Q: What does r2SCAN shifted to the HSE06 gap give for AgIrS2 (P2/c)?
A: The long-wavelength limit of the optical refractive index n_∞ is 3.22, the electronic contribution to the dielectric constant is 10.4, the refractive index at 589 nm is 3.97, the Δn (long-wavelength limit) is 0.123, the birefringence value (Δn) at λ = 589 nm is 0.333 and the E_onset (direct absorption, α = 1/μm) is 1.79 eV.

Q: What does r2SCAN+rVV10 give for La6NiSb2 (P-62m)?
A: The volume magnetization μ_0M is 0.043 T and the degree of spin polarisation at the Fermi energy is -7 %.

Task: estimate the HSE06 result for alpha-MgCl2 (R-3m).
Answer: theoretical minimum direct band gap 6.97 eV and theoretical E_gap with SO coupling 6.96 eV
Experiment gives it a band gap of 9.2 eV.

Q: What does r2SCAN+rVV10 give for BaPt2SnBi (P2_1/m)?
A: The worst-axis resistivity scaling figure of merit ρ_0 × λ is 30.1 ×10⁻¹⁶ Ω m².

Task: estimate the r²SCAN result for Mg5Ag4In (P4/mmm).
Answer: ε_2^inter(3 eV) 4.4 and ε_2^inter(5 eV) 2.0

Task: estimate the r2SCAN+U result for TlFeF6 (P-31c).
Answer: Bader partial charge averaged over Tl sites 2.01 e, Bader partial charge averaged over Fe sites 2.17 e and Bader partial charge averaged over F sites -0.70 e

Q: What does r²SCAN give for RhPd3Cu2 (P4/mmm)?
A: The heat of formation is 0.0 eV atom⁻¹.

Task: estimate the r2SCAN + SOC result for Rb2GeBr6 (Fm-3m).
Answer: split-off energy Δ_so 0.33 eV, valence-band spin splitting Δ_v 0.00 meV, valence-band spin-splitting strength α_v 0.00 eV Å, CB spin splitting 0.00 meV and conduction-band spin-splitting coefficient α 0.00 eV Å

Task: estimate the r²SCAN result for Mg5AgIn4 (P4/mmm).
Answer: G 10.9 GPa, tensile modulus 30.5 GPa, Poisson's ratio 0.40, volumetric mass density 5.24 g/cm³, bulk modulus −V(∂P/∂V) 48.9 GPa and elastic anisotropy index Aᵁ 8.7

Q: What does r2SCAN+U give for BaCoRuO6 (P312)?
A: The site-averaged Ru spin moment (incl. induced contributions) is 1 μB.

Q: What does r²SCAN give for Ag2AuF (R3m)?
A: The G is 23.4 GPa, the tensile modulus is 65.5 GPa, the Poisson's ratio is 0.40, the volumetric mass density is 11.6 g/cm³, the bulk modulus −V(∂P/∂V) is 108 GPa and the elastic anisotropy index Aᵁ is 1.0.

Task: estimate the r2SCAN+rVV10 result for C8H5Mn2NO8 (P-1).
Answer: bandgap pressure coefficient α_P -134 meV/GPa, theoretical band-gap deformation potential dE_g/d ln V 4.20 eV, theoretical hydrostatic deformation potential of the lowest direct gap (dE/d ln V) 4.21 eV, d ln μ/d ln V of the magnetic moment μ 0.02 and bulk modulus −V(∂P/∂V) 31.4 GPa

Task: estimate the r²SCAN result for Cs2Bi2Al2O7 (P-3m1).
Answer: m_e* 0.77 m0

Task: estimate the r2SCAN+rVV10 result for Fr2PuI6 (Fm-3m).
Answer: mean atomic volume 46 Å^3/atom

Q: What does r²SCAN give for Ag2TiF8 (P-3m1)?
A: The bandgap pressure coefficient α_P is -0.3 meV/GPa, the theoretical band-gap deformation potential dE_g/d ln V is 0.02 eV, the theoretical hydrostatic deformation potential of the lowest direct gap (dE/d ln V) is -0.13 eV, the d ln μ/d ln V of the magnetic moment μ is 0.38 and the bulk modulus −V(∂P/∂V) is 81.0 GPa.

Q: What does HSE06 give for Pb(SH)Br (C2/m)?
A: The theoretical band gap is 2.9 eV.